Computed values

DFT-r2SCAN predicts that La₄Rh₂Ga (Cc, #9) has a V_zz at the Ga nucleus of 4.96 ×10²¹ V/m², a Ga quadrupolar asymmetry parameter η_Q of 0.66, a Ga quadrupolar coupling constant C_Q (absolute value) of 20.5 MHz and a highest NQR transition frequency for Ga of 11.0 MHz. DFT-r2SCAN gives MgRh₄B₄ (P4₂/nmc, #137) a V_zz at the Mg nucleus of -2.10 ×10²¹ V/m², a Mg quadrupolar asymmetry parameter η_Q of 0.00, a Mg quadrupolar coupling constant C_Q (absolute value) of 10.1 MHz, a highest NQR transition frequency for Mg of 3.03 MHz, a V_zz at the Rh nucleus of -2.77 ×10²¹ V/m² and a Rh quadrupolar asymmetry parameter η_Q of 0.39.